Calculated properties

Calculations on a neutral Se monovacancy (V(Se)) (site 1 of 3) in NbMo3S5Se3 (#156) (36 atoms/cell) with PBE+D3(BJ) yield a DOS within ~0.4 eV of EF of 0.247 states/eV per atom.
Calculations on Nb2AlC MAX phase (#194) with rSCAN yield a DOS within ~0.4 eV of EF of 0.364 states/eV per atom.